First-principles data

With HISS, we obtain for F on O's site in amorphous In-Ga-Zn oxide (In:Ga:Zn = 1:3:6) (at an O site originally bonded to Ga at 1.85 Å, Zn at 1.96 Å, Zn at 2.05 Å, In at 2.63 Å) (remark: a learned potential made the glass; not checked against measurements; one site in one model) a Fermi level, counted upwards from the conduction band minimum, at which the ion takes two electrons and parts into a neutral O vacancy and a distant ion (charge +1) of 0.11 eV.

With DFT (r2SCAN), we obtain for one F atom replacing one O atom in amorphous Ga-Zn oxide (Ga:Zn atomic ratio 1:1) (on a host O site, original nearest neighbours Ga (1.83 Å), Ga (1.84 Å) and Zn (1.98 Å)) (remark: a learned potential made the glass; not checked against measurements; one site in one model; includes a lasting rearrangement of the glass) a Fermi level, counted upwards from the conduction band minimum, at which the ion takes two electrons and parts into a neutral O vacancy and a distant ion (charge +1) of 0.20 eV.

With HISS, we obtain for a-InGaZnO (In:Ga:Zn = 1:2:1) with one O atom replaced by F (on a host O site, original nearest neighbours Ga (1.84 Å), Ga (1.87 Å) and Zn (2.33 Å)) (remark: a learned potential made the glass; not checked against measurements; one site in one model) a Fermi level, counted upwards from the conduction band minimum, at which the ion takes two electrons and parts into a neutral O vacancy and a distant ion (charge +1) of 0.27 eV.

Calculations on a-InGaZnO (In:Ga:Zn = 3:1:1) with one O atom replaced by F (O site originally coordinated by Ga (2.00 Å) and three In (2.19, 2.32 and 2.34 Å)) with DFT (r2SCAN) (remark: a learned potential made the glass; not checked against measurements; one site in one model) yield a Fermi level, counted upwards from the conduction band minimum, at which the ion takes two electrons and parts into a neutral O vacancy and a distant ion (charge +1) of 1.53 eV.

With HSE06 (relaxed in HSE06), we obtain for F on O's site in amorphous In-Zn oxide (In:Zn = 1:5) (at an O site originally bonded to Zn at 1.96 Å, Zn at 1.99 Å, Zn at 2.01 Å, Zn at 2.09 Å) (remark: a learned potential made the glass; not checked against measurements; one site in one model; includes a lasting rearrangement of the glass) a Fermi level, counted upwards from the conduction band minimum, at which the ion takes two electrons and parts into a neutral O vacancy and a distant ion (charge +1) of 0.90 eV.

With hybrid DFT (HSE06), we obtain for one F atom replacing one O atom in amorphous In-Ga oxide (In:Ga atomic ratio 3:1) (average over 4 sites with 3 In and 1 Ga in the first shell of the replaced oxygen) (remark: a learned potential made the glass; not checked against measurements; the sites that gave a value needn't be typical; some of the neutral vacancies are shallow in r2SCAN, and may ionise in a larger cell) a Fermi level, counted upwards from the conduction band minimum, at which the ion takes two electrons and parts into a neutral O vacancy and a distant ion (charge +1) of 0.89 eV.

With DD-PBE0, we obtain for the chlorine-on-oxygen substitutional defect in InGaZnO₄ (amorphous, 3 K/ps cooling) (O site, original bond lengths 1.99 Å (Zn), 2.03 Å (In), 2.05 Å (In)) (remark: a learned potential made the glass; not checked against measurements; one site in one model; may include the glass's own relaxation) a Fermi level, counted upwards from the conduction band minimum, at which the ion takes two electrons and parts into a neutral O vacancy and a distant ion (charge +1) of -0.13 eV.

With hybrid DFT (HSE06), we obtain for a-InGaZnO (In:Ga:Zn = 2:1:2) with one O atom replaced by F (O site, original bond lengths 1.90 Å (Ga), 2.04 Å (In), 2.11 Å (In)) (remark: a learned potential made the glass; not checked against measurements; one site in one model) a Fermi level, counted upwards from the conduction band minimum, at which the ion takes two electrons and parts into a neutral O vacancy and a distant ion (charge +1) of 0.50 eV.

Calculations on a-InGaZnO (In:Ga:Zn = 4:2:3) with one O atom replaced by F (per-site values, averaged) with DFT (r2SCAN) (remark: a learned potential made the glass; not checked against measurements; some of the neutral vacancies are shallow in r2SCAN, and may ionise in a larger cell) yield a Fermi level, counted upwards from the conduction band minimum, at which the ion takes two electrons and parts into a neutral O vacancy and a distant ion (charge +1) of 0.83 eV.

With DD-PBE0, we obtain for a-InGaZnO (In:Ga:Zn = 1:1:2) with one O atom replaced by F (O site originally coordinated by Zn (1.97 Å) and three In (2.12, 2.17 and 2.30 Å)) (remark: a learned potential made the glass; not checked against measurements; one site in one model) a Fermi level, counted upwards from the conduction band minimum, at which the ion takes two electrons and parts into a neutral O vacancy and a distant ion (charge +1) of -0.19 eV.

With hybrid DFT (HSE06), we obtain for F on O's site in amorphous Ga2O3 (at an O site originally bonded to Ga at 1.79 Å, Ga at 1.86 Å, Ga at 1.98 Å) (remark: a learned potential made the glass; not checked against measurements; one site in one model) a Fermi level, counted upwards from the conduction band minimum, at which the ion takes two electrons and parts into a neutral O vacancy and a distant ion (charge +1) of -0.41 eV.

With DFT (r2SCAN), we obtain for a-InGaZnO (In:Ga:Zn = 5:1:6) with one O atom replaced by Cl (O site, original bond lengths 1.84 Å (Ga), 2.06 Å (In), 2.16 Å (In)) (remark: a learned potential made the glass; not checked against measurements; one site in one model; a lower form exists) a Fermi level, counted upwards from the conduction band minimum, at which the ion takes two electrons and parts into a neutral O vacancy and a distant ion (charge +1) of 0.30 eV.

With HISS, we obtain for Cl on O's site in amorphous In-Zn oxide (In:Zn = 1:2) (at an O site originally bonded to Zn at 2.02 Å, Zn at 2.04 Å, In at 2.09 Å, In at 2.16 Å) (remark: a learned potential made the glass; not checked against measurements; one site in one model) a Fermi level, counted upwards from the conduction band minimum, at which the ion takes two electrons and parts into a neutral O vacancy and a distant ion (charge +1) of -0.02 eV.

Calculations on a-InGaZnO (In:Ga:Zn = 3:2:1) with one O atom replaced by F (at the oxygen site whose three bonds to indium measured 2.08, 2.13 and 2.27 Å before defect formation) with HSE06 (relaxed in HSE06) (remark: a learned potential made the glass; not checked against measurements; one site in one model) yield a Fermi level, counted upwards from the conduction band minimum, at which the ion takes two electrons and parts into a neutral O vacancy and a distant ion (charge +1) of 0.60 eV.

Calculations on one Cl atom replacing one O atom in amorphous In-Ga oxide (In:Ga atomic ratio 1:5) (on a host O site, original nearest neighbours Ga (1.85 Å), Ga (1.86 Å) and In (2.18 Å)) with hybrid DFT (HSE06) (remark: a learned potential made the glass; not checked against measurements; one site in one model) yield a Fermi level, counted upwards from the conduction band minimum, at which the ion takes two electrons and parts into a neutral O vacancy and a distant ion (charge +1) of 0.24 eV.

With DD-PBE0, we obtain for one F atom replacing one O atom in amorphous In-Ga oxide (In:Ga atomic ratio 2:1) (on a host O site, original nearest neighbours Ga (1.86 Å), Ga (1.94 Å) and In (2.26 Å)) (remark: a learned potential made the glass; not checked against measurements; one site in one model) a Fermi level, counted upwards from the conduction band minimum, at which the ion takes two electrons and parts into a neutral O vacancy and a distant ion (charge +1) of 0.82 eV.